{"compound": "ordered AlAs0.25P0.25Sb0.5", "space_group": "P-42m", "method": "r2SCAN+D3(BJ)", "volume per atom [Å^3/atom]": 25.0}
{"compound": "Ge1 O6 Ti2", "space_group": "C222", "method": "revPBE", "volume per atom [Å^3/atom]": 19.7}